At the hybrid DFT (HSE06) level, MgMnF6 [Fm-3m] (up-up-down-down spin configuration) shows a net spin moment of 0.00 μB/atom.

According to hybrid DFT (HSE06), CaFeOS [P21] (on the lattice of CaFeOSe) has a net spin moment of 0.00 μB/atom.

According to LDA (VWN), RuAgCo [Pmm2] (with the lattice vectors of RuIrCo) has a net spin moment of 0.53 μB/atom.

At the MGGAC level, Cu4AlGaO7 [P6_3/mmc] shows a net spin moment of 0.31 μB/atom.

At the HISS level, Mn4NiC2As [P-6m2] shows a net spin moment of 1.54 μB/atom.

According to AM05, V5CuFe4 [P4/mmm] has a net spin moment of 0.09 μB/atom.

According to DFT (PBEsol), Ca2CoRh3 [R-3m] has a net spin moment of 0.27 μB/atom.

According to HISS, ErAuAg [I4mm] has a net spin moment of 1.01 μB/atom.

According to DFT (PBEsol), Fe3N2 [R-3c] (all spins aligned parallel) has a net spin moment of 0.27 μB/atom.

At the DFT (r2SCAN) level, Ba2OsP2 [I4/mmm] (2 GPa) shows a net spin moment of 0.06 μB/atom.

According to DFT (PBEsol), CrNiCo4Al2 [R-3m] has a net spin moment of 0.68 μB/atom.

At the hybrid DFT (HSE06) level, HfPdFeGa [I-4m2] shows a net spin moment of 0.00 μB/atom.

At the HSE03 level, Ni2Cu4Al [R3m] (under biaxial strain of -2.4% in the (0001) plane) shows a net spin moment of 0.18 μB/atom.

According to HISS, Nb2Co3Zn2 [R-3m] (ferromagnetic (10-10) planes stacked antiferromagnetically) has a net spin moment of 0.00 μB/atom.

At the r2SCAN+rVV10 level, BaFeS2O8 [P-3m1] (-0.75% uniaxial strain parallel to [0001]) shows a net spin moment of 0.33 μB/atom.

At the DFT (PBEsol) level, NpSi2 [C2/c] (under biaxial strain of +2% in the (010) plane) shows a net spin moment of 0.00 μB/atom.